First-principles data

With DD-RSH-CAM, we obtain for a Si substitutional on Se (Si_Se) in ordered Mg0.125Zn0.875Se (F-43m, No. 216) (ordered alloy, 16e, Zn×4 at 2.47 Å on average) a shortest Si–Zn bond length, q = -1 of 2.36 angstrom, a Si off-site displacement, q = -1 of 0.09 angstrom, a shortest Si–Zn bond length, q = -2 of 2.32 angstrom and a Si off-site displacement, q = -2 of 0.02 angstrom.